Crystal	Symmetry	Method	Result
Mg3Pt2Si2	Pbcm	DFT (r2SCAN)	worst-axis resistivity scaling figure of merit ρ0 × λ 43.4 ×10⁻¹⁶ Ω m²
LaAsS	I4/mmm	DFT (r2SCAN)	size of the As NMR quadrupolar coupling CQ 275 MHz; highest pure quadrupole resonance frequency of arsenic 138 MHz; electric field gradient Vzz at S -1.67 ×10²¹ V/m²; quadrupole asymmetry parameter for sulfur 0.00; size of the S NMR quadrupolar coupling CQ 2.81 MHz; highest pure quadrupole resonance frequency of sulfur 1.40 MHz
SbZr2	Pnma	DFT (r2SCAN)	density of states at the Fermi energy 0.73 per eV per atom
BaIn2Sb4Sr2	C2/m	r2SCAN+rVV10	⟨q_Bader⟩(Ba) 1.25 e; ⟨q_Bader⟩(Sr) 1.44 e; ⟨q_Bader⟩(In) 0.30 e; ⟨q_Bader⟩(Sb) -1.18 e
HgSb2	Cmcm	r2SCAN+rVV10	absorption cross section per unit volume of a small sphere in water from 400 to 700 nm 7.5 μm²/μm³; absorption cross section per unit volume of a small sphere in water from 700 to 1350 nm 2.2 μm²/μm³
Hf2NiSi2	C2/m	DFT (r2SCAN)	bulk modulus B 176 GPa
AlIr5Mg2P2	P4/mbm	DFT (r2SCAN)	imaginary part of the dielectric constant due to interband transitions at 3 eV 11; imaginary part of the dielectric constant due to interband transitions at 5 eV 8.7
PPd8Sn2	C2/m	DFT (r2SCAN)	Fermi-level DOS including spin-orbit effects 0.33 per eV per atom
BaO3Sb	R-3	DFT (r2SCAN)	m* of holes parallel to the (001) plane 0.65 mₑ; c-axis hole mass mh,c 0.66 mₑ
InPd3Sn2	P21/m	DFT (r2SCAN)	absorption cross section per unit volume of a small sphere in water from 400 to 700 nm 17 μm²/μm³; absorption cross section per unit volume of a small sphere in water from 700 to 1350 nm 5.0 μm²/μm³
MnPdRhSe4	Cm	DFT (r2SCAN)	worst-axis resistivity scaling figure of merit ρ0 × λ 59.0 ×10⁻¹⁶ Ω m²
I6PbTh	P-31c	r2SCAN+rVV10	bandgap pressure coefficient αP -108 meV/GPa; computed derivative of the band gap with respect to ln V 1.98 eV; computed derivative of the smallest direct gap with respect to ln V 0.87 eV; bulk modulus of elasticity 18.3 GPa